Computed values

HISS predicts that a missing nitrogen atom with 2 added hydrogen atoms near the interface of Si3N4 with the polar faces of GaN (6.0 Å into the GaN from interface 2, the N face, (000-1), of GaN against Si3N4) (remark: one site in one model; a metastable level in HSE06; the same calculation in HSE06 missed its lab check) has a transition level above valence band of GaN (+1/0) of 3.90 eV and a transition level above valence band of GaN (0/-1) of 3.53 eV.
HISS predicts that N vacancy close to the GaN(1-100)/SiO2 interface (4.4 Å into the GaN from interface 1, at a site bonded to 4 Ga) (remark: one site in one model; the same calculation in HSE06 missed its lab check) has a transition level above valence band of GaN (+3/+1) of 0.77 eV, a transition level above valence band of GaN (+1/0) of 3.43 eV and a transition level above valence band of GaN (0/-1) of 3.58 eV.
TASK predicts that C on Ga's site near the interface of Al2O3 on GaN(0001) (5.9 Å into the GaN from interface 1, the Ga face, (0001), of GaN against Al2O3) (remark: one site in one model; one charge is only metastable; the same calculation in HSE06 missed its lab check) has a transition level above valence band of GaN (+2/+1) of -0.22 eV and a transition level above valence band of GaN (0/-1) of 3.55 eV.
DFT-HSE06 gives Ga vacancy near the pseudomorphic Al0.5Ga0.5N/GaN(0001) interface (3.5 Å into the Al0.5Ga0.5N from interface 2, the N face, (000-1), of GaN against Al0.5Ga0.5N, at a site bonded to 4 N) (remark: one site in one model; one charge is only metastable; the defect moves or rebonds away from this site; this method missed its lab check) a transition level above valence band of GaN (+4/+3) of -0.12 eV, a transition level below conduction band of GaN (+4/+3) of 3.33 eV, a transition level above valence band of Al0.5Ga0.5N (+4/+3) of 0.29 eV and a transition level below conduction band of Al0.5Ga0.5N (+4/+3) of 3.85 eV.
DFT-HSE06 predicts that interstitial H near the interface of HfO2 on GaN(0001) (5.1 Å into the GaN from interface 2, the N face, (000-1), of GaN against HfO2, bonded to 1 N at charge +1, bonded to 3 Ga at charge -1) (remark: one site in one model; a metastable level; this method missed its lab check) has a transition level above valence band of GaN (0/-1) of 1.82 eV, a transition level below conduction band of GaN (0/-1) of 1.39 eV, a transition level above valence band of amorphous HfO2 (0/-1) of 2.45 eV and a transition level below conduction band of amorphous HfO2 (0/-1) of 3.10 eV.